At the r2SCAN+rVV10 level, a gain peak (mostly the O-H stretch of weakly hydrogen-bonded OH bonded to Hf and Si) in the infrared difference spectrum (after less before, reacting groups only, field normal to the surface, 20 cm-1 line width) of the step Ta-O-H* + HfCl4 → Ta-O-HfCl3* + HCl (earlier: TaCl5 binds at O-H and loses Cl as HCl, then H2O replaces the grafted group's Cl with OH, releasing HCl (four times)) on hydroxylated α-cristobalite SiO$_2$(101) (single silanols, 4.9 OH/nm²) (1.6 nm² supercell) (remark: not checked against measurements; the product may have lower forms) shows an IR intensity increase ΔI per cell, as one line of the same peak height of 62 km/mol.
At the HSE06 ΔSCF on r2SCAN+rVV10 geometries level, a surface Ga atom (bonded to 4 O, and to N of the adsorbate; 0.8 Å below the adsorbate-free surface's top heavy atom) beside intact adsorbed Hf(NEtMe)4 on amorphous InGaZnO$_4$ surface with OH at an areal density of 6.9 nm⁻² (θ = 0.43 nm⁻²) (remark: its lab check passed, but had no case like this; one small patch, and a learned potential made the glass; the surface is metastable, as it has a lower form; at best metastable, as a reacted form is lower) shows a Ga 2p3/2 relative binding energy (substrate line set to zero) of 0.07 eV.